First-principles data

1. near-interface oxygen vacancy in a-Al2O3/a-InGa3Zn2O8, 0.7 angstroms inside the Al2O3 (amorphous) from interface 1: HISS (remark: one site in one model; shallow levels aren't counted; a lower structure may be missing) stable charge across the gap of amorphous InGa3Zn2O8 2 e
2. Sn_Ga + H near the interface of amorphous HfO2 on amorphous InGa3Zn2O8, 6.3 angstroms inside the InGa3Zn2O8 (amorphous) from interface 1: r²SCAN (remark: one site in one model; shallow levels aren't counted) stable charge across the gap of amorphous InGa3Zn2O8 2 e